Computed values

r2SCAN+U predicts that NaTlRhMo₂O₃(PO₄)₃ (space group P1) has a bulk modulus of 99 GPa.